Sb2F3 (R3) | r2SCAN+rVV10 | net spin moment: 0.00 μ_B/atom
TiMnO4 (Cmmm) | r2SCAN+U | net spin moment: 0.00 μ_B/atom
Ag7Hg4AlSn3MoTe8Se8 (P1) | r2SCAN+rVV10 | net spin moment: 0.00 μ_B/atom
Ac2ZnO4 (P42/ncm) | r2SCAN | net spin moment: 0.00 μ_B/atom
ZnNi9O10 (P-1) | r2SCAN+U | net spin moment: 0.10 μ_B/atom
Ta5O8 (P4/m) | r2SCAN+rVV10 | net spin moment: 0.00 μ_B/atom
Gd8Si4O19 (P1) | r2SCAN (remark: the magnetic order is undecided) | net spin moment: 0.00 μ_B/atom
Ba2(SO4)2·H2O (P2_1) | r2SCAN | net spin moment: 0.00 μ_B/atom